compound, symmetry, theory, density of states within about 0.4 eV of the Fermi level [states/eV per atom]
Nb-V-Ir compound NbVIr2, P4/mmm, SCAN, 0.944